First-principles data

## ZnHfN$_{2}$ (zinc hafnium nitride) (I$\bar{4}$2d), neutral $\mathrm{Hf_{Zn}}$, 32-atom cell
DFT-HSE06 results
remark: doubtful: the moment doesn't fit the electron count, so bands are partly filled on this k-mesh
theoretical widest gap near the Fermi level: 2.595 eV
theoretical gap between filled and empty levels: 0.000 eV
net spin moment of the cell: 1.75 μB
largest spin moment on one atom: 0.127 μB

## MgCd3Ga5 (Fmm2)
HISS results
theoretical band gap: 0.00 eV

## Co$_{3}$TeO$_{6}$ (tricobalt tellurate) (R3), $\mathrm{Al_{Co}}$ (site 3 of 3), 1 in 12
DFT-PBEsol results
remark: not the ground state
density of states within about 0.4 eV of the Fermi level: 0.780 states/eV per atom

## FeCo2 (P21/m)
DFT-PBEsol results
magnetic moment: 0.88 μB/atom

## Ti$_{2}$TaSi$_{6}$ (titanium tantalum silicide) (C222), (001)-oriented surface, 13.1 Å film
DFT-HSE06 results
theoretical band gap: 0.00 eV

## SbSe$_{2}$ (C2/m), isolated sheet, 4 layers
r2SCAN+D3(BJ) results
electron affinity: 3.96 eV

## ScFe$_{4}$Si$_{2}$ (scandium iron silicide) (P4$_{2}$/mnm), (001)-oriented surface, 5.6 Å film
DFT-r2SCAN results
density of states within about 0.2 eV of the Fermi level: 0.729 states/eV per atom
spin polarisation near the Fermi level: -19.41 %
largest spin moment on one atom: 2.627 μB

## Sc-Pd compound Sc$_{3}$Pd$_{2}$ (P4/mmm)
DFT-HSE06 results
density of states within about 0.2 eV of the Fermi level: 0.800 states/eV per atom

## LuPtAs (P63/mmc), Si substituting for As, 8.33% Si
DFT-r2SCAN results
density of states within about 0.4 eV of the Fermi level: 0.291 states/eV per atom

## MgAu$_{2}$F$_{8}$ (magnesium gold fluoride) (C2/m), $\mathrm{O_{F}}$ (site 1 of 3), 1 in 24
rVV10 results
net spin moment of the cell: 1 μB
largest spin moment on one atom: 0.679 μB

## Ta8Ni (I4/mmm)
DFT-PBEsol results
density of states within about 0.2 eV of the Fermi level: 0.868 states/eV per atom

## Ba2NiAuAs2 (P-6m2)
DFT-r2SCAN results
lattice constant a: 4.360 Å
lattice constant c: 9.466 Å